According to HSE06 on r2SCAN geometries, an O atom (bonded to 3 Ga; 3.89 Å from the defect) at an O vacancy (charge +2; the missing O was bonded to 3 Ga; nearest metals Ga at 2.0 Å, Ga at 2.2 Å, Ga at 2.2 Å, Ga at 3.1 Å and Ga at 3.6 Å) in amorphous gallium zinc oxide with an atomic Ga:Zn ratio of 5:1 (remark: such values missed their lab check; a learned potential made the glass) has a ¹⁷O QCC (C_Q) of 4.90 MHz.
According to DFT-r2SCAN, an O atom (bonded to 1 Ga and 2 Zn at 1.80 to 1.95 Å) in amorphous gallium zinc oxide with an atomic Ga:Zn ratio of 1:2 (sample 7, generated by quenching, no defect introduced) (remark: such values missed their lab check; a learned potential made the glass) has a ¹⁷O QCC (C_Q) of 4.97 MHz and an EFG tensor asymmetry of 0.47.
According to DFT-r2SCAN, an O atom (bonded to 3 In and 1 Ga; 3.42 Å from the defect) at interstitial H (charge +1; as a hydroxyl; nearest metals Zn at 2.2 Å, In at 2.4 Å, In at 2.6 Å, Ga at 2.6 Å and In at 2.9 Å) in a-InGaZnO (In:Ga:Zn = 3:1:1) (remark: such values missed their lab check; a learned potential made the glass) has a ¹⁷O QCC (C_Q) of -2.65 MHz and an EFG tensor asymmetry of 0.88.
At the LAK on r2SCAN geometries level, an O atom (bonded to 1 In and 2 Ga; 2.91 Å from the defect) at an O vacancy holding one H (charge +1; as H on metal; the missing O was bonded to 1 In, 2 Ga and 1 Zn; nearest metals Ga at 1.8 Å, In at 2.3 Å, Ga at 2.8 Å, Zn at 2.9 Å and Zn at 3.2 Å) in a-InGaZnO (In:Ga:Zn = 1:4:1) (remark: such values missed their lab check; a learned potential made the glass) shows a ¹⁷O QCC (C_Q) of 5.51 MHz.
According to HSE06 on r2SCAN geometries, an O atom (bonded to 3 Ga; 3.33 Å from the defect) at an O vacancy (charge 0; the missing O was bonded to 3 Ga; nearest metals Ga at 1.6 Å, Ga at 2.0 Å, Ga at 2.1 Å, In at 3.3 Å and Ga at 3.4 Å) in amorphous indium gallium oxide with an atomic In:Ga ratio of 1:2 (remark: such values missed their lab check; a learned potential made the glass; includes a lasting rearrangement of the glass) has a ¹⁷O QCC (C_Q) of 6.44 MHz.
At the LAK on r2SCAN geometries level, an O atom (neighbours Zn at 1.99 Å (which has 5 O), Zn at 2.05 Å (4 O), In at 2.06 Å (4 O), Zn at 2.07 Å (5 O); 2.98 Å from the defect) at an O vacancy holding one H (charge +1; as H on metal; the missing O was bonded to 2 In and 2 Zn; nearest metals Zn at 1.9 Å, In at 2.3 Å, Zn at 2.6 Å, In at 2.7 Å and Zn at 3.1 Å) in amorphous indium zinc oxide with an atomic In:Zn ratio of 1:2 (remark: such values missed their lab check; a learned potential made the glass) shows a ¹⁷O QCC (C_Q) of -3.31 MHz and an EFG tensor asymmetry of 0.45.
At the HSE06 on r2SCAN geometries level, an O atom (bonded to 3 In and 1 Ga; 2.79 Å from the defect) at an O vacancy (charge +2; the missing O was bonded to 3 In and 1 Ga; nearest metals In at 2.3 Å, Ga at 2.4 Å, In at 2.5 Å, In at 3.2 Å and Ga at 3.5 Å) in amorphous indium gallium oxide with an atomic In:Ga ratio of 2:1 (remark: such values missed their lab check; a learned potential made the glass) shows a ¹⁷O QCC (C_Q) of -3.35 MHz.
At the HSE06 on r2SCAN geometries level, an O atom (bonded to 3 In and 1 Ga at 1.92 to 2.43 Å) in a-InGaZnO (In:Ga:Zn = 3:2:1) (sample 7, generated by quenching, no defect introduced) (remark: such values missed their lab check; a learned potential made the glass) shows a ¹⁷O QCC (C_Q) of -3.13 MHz.
According to HSE06 on r2SCAN geometries, an O atom (bonded to 4 Zn; 2.07 Å from the defect) at interstitial H (charge +1; as a hydroxyl; nearest metals Zn at 2.4 Å, Zn at 2.5 Å, Zn at 2.5 Å, Zn at 2.6 Å and Zn at 2.6 Å) in amorphous In-Zn oxide (In:Zn = 1:5) (remark: such values missed their lab check; a learned potential made the glass; includes a lasting rearrangement of the glass) has a ¹⁷O QCC (C_Q) of 2.81 MHz.
According to HSE06 on r2SCAN geometries, an O atom (bonded to 2 In and 1 Ga at 1.86 to 2.10 Å) in a-InGaZnO (In:Ga:Zn = 2:1:2) (sample 7, generated by quenching, no defect introduced) (remark: such values missed their lab check; a learned potential made the glass) has a ¹⁷O QCC (C_Q) of 6.31 MHz.
According to DFT-r2SCAN, an O atom (bonded to 4 In; 3.04 Å from the defect) at an O vacancy holding two H (charge 0; as two H on metals; the missing O was bonded to 2 In and 1 Zn; nearest metals Zn at 1.9 Å, In at 2.2 Å, In at 2.4 Å, Zn at 3.2 Å and In at 3.4 Å) in amorphous In-Zn oxide (In:Zn = 5:1) (remark: such values missed their lab check; a learned potential made the glass; the structure isn't a minimum in HSE06) has a ¹⁷O QCC (C_Q) of 2.13 MHz and an EFG tensor asymmetry of 0.81.
At the LAK on r2SCAN geometries level, an O atom (bonded to 1 In and 2 Ga; 3.69 Å from the defect) at an O vacancy (charge +2; the missing O was bonded to 4 Ga; nearest metals Ga at 2.1 Å, Ga at 2.3 Å, Ga at 2.4 Å, Ga at 2.7 Å and Ga at 3.1 Å) in amorphous In-Ga oxide (In:Ga = 1:5) (remark: such values missed their lab check; a learned potential made the glass; includes a lasting rearrangement of the glass) shows a ¹⁷O QCC (C_Q) of 5.45 MHz.
At the HSE06 on r2SCAN geometries level, an O atom (bonded to 1 In, 1 Ga and 1 Zn; to 1 In, 1 Ga and 2 Zn without the defect; 3.72 Å from the defect) at interstitial H (charge +1; as a hydroxyl; nearest metals Zn at 2.3 Å, Zn at 2.5 Å, Ga at 2.7 Å, Ga at 3.0 Å and In at 3.0 Å) in a-InGaZnO4 obtained at a quenching rate of 270 K ps⁻¹ (remark: such values missed their lab check; a learned potential made the glass) shows a ¹⁷O QCC (C_Q) of 3.56 MHz.
At the HSE06 on r2SCAN geometries level, an O atom (bonded to 2 In and 1 Ga; 2.87 Å from the defect) at interstitial H (charge +1; as a hydroxyl; nearest metals In at 2.4 Å, In at 2.6 Å, Ga at 2.8 Å, In at 2.8 Å and In at 3.0 Å) in amorphous In-Ga oxide (In:Ga = 3:1) (remark: such values missed their lab check; a learned potential made the glass; includes a lasting rearrangement of the glass) shows a ¹⁷O QCC (C_Q) of -2.92 MHz.
At the DFT-r2SCAN level, an O atom (bonded to 1 In and 2 Ga at 1.88 to 2.21 Å) in a-InGaZnO (In:Ga:Zn = 2:3:1) (sample 6, generated by quenching, no defect introduced) (remark: such values missed their lab check; a learned potential made the glass) shows a ¹⁷O QCC (C_Q) of 4.53 MHz and an EFG tensor asymmetry of 0.14.
According to DFT-r2SCAN, an O atom (bonded to 2 In and 2 Zn; 2.87 Å from the defect) at an O vacancy (charge +2; the missing O was bonded to 2 In and 2 Zn; nearest metals Zn at 2.1 Å, Zn at 2.2 Å, In at 2.3 Å, In at 2.8 Å and In at 3.3 Å) in amorphous indium zinc oxide with an atomic In:Zn ratio of 1:1 (remark: such values missed their lab check; a learned potential made the glass) has a ¹⁷O QCC (C_Q) of 2.32 MHz and an EFG tensor asymmetry of 0.62.
At the DFT-r2SCAN level, an O atom (neighbours Zn at 2.06 Å (which has 4 O), In at 2.14 Å (6 O), In at 2.28 Å (6 O), In at 2.28 Å (6 O); 2.49 Å from the defect) at interstitial H (charge -1; as H on metal; nearest metals Zn at 1.7 Å, In at 1.9 Å, In at 2.7 Å, In at 3.1 Å and In at 3.2 Å) in amorphous indium zinc oxide with an atomic In:Zn ratio of 2:1 (remark: such values missed their lab check; a learned potential made the glass; usually not the lowest form at this charge) shows a ¹⁷O QCC (C_Q) of 3.07 MHz and an EFG tensor asymmetry of 0.56.
At the HSE06 on r2SCAN geometries level, an O atom (bonded to 1 Ga and 2 Zn at 1.82 to 1.95 Å) (the 2nd highest in coupling of 3 such) in amorphous Ga-Zn oxide (Ga:Zn = 1:1) (defect-free, quenched sample 5) (remark: such values missed their lab check; a learned potential made the glass) shows a ¹⁷O QCC (C_Q) of 4.60 MHz.
According to HSE06 on r2SCAN geometries, an O atom (bonded to 1 In, 1 Ga and 2 Zn; 2.80 Å from the defect) at interstitial H (charge -1; as a hydroxyl; nearest metals Zn at 2.3 Å, Zn at 2.4 Å, Ga at 2.7 Å, Zn at 2.9 Å and Ga at 3.0 Å) in a-InGaZnO (In:Ga:Zn = 2:1:3) (remark: such values missed their lab check; a learned potential made the glass; it may ionize in a larger cell; metals trap two of the electrons, and in HSE06 such forms are almost never as stable as charge +1; the sign means little, as η is near 1) has a ¹⁷O QCC (C_Q) of -3.38 MHz.
At the DFT-r2SCAN level, an O atom (bonded to 1 In, 1 Ga and 2 Zn; 3.27 Å from the defect) at an O vacancy (charge 0; the missing O was bonded to 3 In; nearest metals In at 1.7 Å, In at 2.1 Å, In at 2.5 Å, In at 3.1 Å and In at 3.1 Å) in amorphous In-Ga-Zn oxide (In:Ga:Zn = 4:1:1) (remark: such values missed their lab check; a learned potential made the glass; it may ionize in a larger cell) shows a ¹⁷O QCC (C_Q) of 2.12 MHz and an EFG tensor asymmetry of 0.74.
According to HSE06 on r2SCAN geometries, an O atom (bonded to 1 In and 3 Zn; to 1 In and 2 Zn without the defect; 2.55 Å from the defect) at an O vacancy holding one H (charge -1; as H on metal; the missing O was bonded to 1 In, 1 Ga and 2 Zn; nearest metals Zn at 1.5 Å, Ga at 1.7 Å, Zn at 2.0 Å, In at 2.6 Å and Ga at 3.5 Å) in a-InGaZnO (In:Ga:Zn = 1:3:6) (remark: such values missed their lab check; a learned potential made the glass; metals trap two of the electrons, and in HSE06 such forms are almost never as stable as charge +1) has a ¹⁷O QCC (C_Q) of 4.73 MHz.
According to DFT-r2SCAN, an O atom (bonded to 1 In, 1 Ga and 1 Zn; 3.61 Å from the defect) at interstitial H (charge +1; as a hydroxyl; nearest metals In at 2.5 Å, In at 2.6 Å, Zn at 2.6 Å, In at 2.7 Å and Zn at 2.7 Å) in a-InGaZnO (In:Ga:Zn = 5:1:3) (remark: such values missed their lab check; a learned potential made the glass) has a ¹⁷O QCC (C_Q) of 5.37 MHz and an EFG tensor asymmetry of 0.08.
At the HSE06 on r2SCAN geometries level, an O atom (bonded to 2 In and 2 Zn; 3.28 Å from the defect) at an O vacancy with one H 2.5 Å away (charge -1; as H on metal; the missing O was bonded to 1 In and 3 Zn; the metals nearest to the vacant site are Zn at 1.5 Å, Zn at 1.7 Å, In at 2.1 Å, Zn at 2.1 Å and Zn at 3.1 Å) in amorphous indium zinc oxide with an atomic In:Zn ratio of 1:3 (remark: such values missed their lab check; a learned potential made the glass; it may ionize in a larger cell; metals trap two of the electrons, and in HSE06 such forms are almost never as stable as charge +1) shows a ¹⁷O QCC (C_Q) of -3.39 MHz.
According to LAK on r2SCAN geometries, an O atom (bonded to 2 In and 1 Ga; 2.90 Å from the defect) at an O vacancy (charge 0; the missing O was bonded to 2 In and 2 Ga; nearest metals In at 2.0 Å, Ga at 2.0 Å, Ga at 2.4 Å, In at 2.9 Å and In at 3.4 Å) in amorphous indium gallium oxide with an atomic In:Ga ratio of 1:1 (remark: such values missed their lab check; a learned potential made the glass; the sign means little, as η is near 1) has a ¹⁷O QCC (C_Q) of 4.96 MHz.
At the DFT-r2SCAN level, an O atom (bonded to 2 In, 1 Ga and 1 Zn at 1.95 to 2.27 Å) in a-InGaZnO (In:Ga:Zn = 5:1:6) (sample 6, generated by quenching, no defect introduced) (remark: such values missed their lab check; a learned potential made the glass; the sign means little, as η is near 1) shows a ¹⁷O QCC (C_Q) of 2.21 MHz and an EFG tensor asymmetry of 0.91.
According to HSE06 on r2SCAN geometries, an O atom (bonded to 3 Ga; 2.98 Å from the defect) at an O vacancy (charge +2; the missing O was bonded to 3 Ga; nearest metals Ga at 1.6 Å, Ga at 2.5 Å, Ga at 2.7 Å, Ga at 3.2 Å and Ga at 3.3 Å) in Ga2O3 in the amorphous phase (remark: such values missed their lab check; a learned potential made the glass) has a ¹⁷O QCC (C_Q) of 5.03 MHz.
At the DFT-r2SCAN level, an O atom (bonded to 1 In and 2 Ga; 2.73 Å from the defect) at interstitial H (charge -1; as H on metal; nearest metals Zn at 1.6 Å, Ga at 1.8 Å, Ga at 2.6 Å, Ga at 3.2 Å and In at 3.2 Å) in a-InGaZnO (In:Ga:Zn = 1:2:1) (remark: such values missed their lab check; a learned potential made the glass; usually not the lowest form at this charge; includes a lasting rearrangement of the glass) shows a ¹⁷O QCC (C_Q) of 4.70 MHz and an EFG tensor asymmetry of 0.34.
At the DFT-r2SCAN level, an O atom (bonded to 2 In and 2 Zn; 2.48 Å from the defect) at interstitial H (charge +1; as a hydroxyl; nearest metals In at 2.5 Å, Ga at 2.5 Å, In at 2.6 Å, In at 2.7 Å and Zn at 2.8 Å) in a-InGaZnO (In:Ga:Zn = 3:1:2) (remark: such values missed their lab check; a learned potential made the glass) shows a ¹⁷O QCC (C_Q) of 1.59 MHz and an EFG tensor asymmetry of 0.37.
At the HSE06 on r2SCAN geometries level, an O atom (bonded to 4 In; 3.02 Å from the defect) at an O vacancy (charge 0; the missing O was bonded to 3 In; nearest metals In at 1.8 Å, In at 2.0 Å, In at 2.6 Å, In at 3.5 Å and In at 3.8 Å) in In2O3 in the amorphous phase (remark: such values missed their lab check; a learned potential made the glass; the structure isn't a minimum in HSE06) shows a ¹⁷O QCC (C_Q) of 1.61 MHz.
At the LAK on r2SCAN geometries level, an O atom (bonded to 1 Ga and 3 Zn; 2.81 Å from the defect) at an O vacancy holding one H (charge +1; as H on metal; the missing O was bonded to 1 Ga and 2 Zn; nearest metals Ga at 1.8 Å, Zn at 1.9 Å, Zn at 2.4 Å, Zn at 3.3 Å and Zn at 3.6 Å) in amorphous gallium zinc oxide with an atomic Ga:Zn ratio of 1:5 (remark: such values missed their lab check; a learned potential made the glass) shows a ¹⁷O QCC (C_Q) of 2.55 MHz.